According to optB88-vdW, intermetallic Pb11Bi (Pmm2) (remark: doubtful) has a density of states within about 0.4 eV of the Fermi energy of 0.522 states/eV per atom.